Simulation summary

## Ti3CN2 in Immm, #71
r2SCAN results
crystal density: 5.25 g/cm3
decomposition energy (negative if stable): -1 meV per atom
cohesive energy per atom: 6.86 eV atom⁻¹
Fermi-level density of states: 0.36 per eV per atom

## TiV9O10 in C2/c
r2SCAN+U results
crystal density: 5.43 g/cm3
decomposition energy (negative if stable): 63 meV per atom

## intermetallic KPtGa6 in P4/nmm, #129
r2SCAN results
crystal density: 6.87 g/cm3
decomposition energy (negative if stable): 16 meV per atom
cohesive energy per atom: 3.30 eV atom⁻¹
Fermi-level density of states: 0.30 per eV per atom

## CuTaS3 in P-1
r2SCAN results
crystal density: 5.88 g/cm3
decomposition energy (negative if stable): 53 meV per atom
cohesive energy per atom: 5.01 eV atom⁻¹

## manganese iridium telluride (MnIrTe4) in P-3m1, #164
PBEsol results
crystal density: 8.68 g/cm3
decomposition energy (negative if stable): 40 meV per atom
Fermi-level density of states: 0.59 per eV per atom

## MoTi8C6Sb2 in Cm, #8
r2SCAN results
crystal density: 5.75 g/cm3
decomposition energy (negative if stable): 22 meV per atom
cohesive energy per atom: 6.33 eV atom⁻¹
Fermi-level density of states: 0.43 per eV per atom

## Na3Li(C2O4)2 in P1
r2SCAN+rVV10 results
crystal density: 2.42 g/cm3
decomposition energy (negative if stable): 38 meV per atom
cohesive energy per atom: 5.35 eV atom⁻¹

## NiIr11PtCdSn12Bi2 in P3m1
r2SCAN results
crystal density: 12.68 g/cm3
decomposition energy (negative if stable): 44 meV per atom
cohesive energy per atom: 4.98 eV atom⁻¹
Fermi-level density of states: 0.41 per eV per atom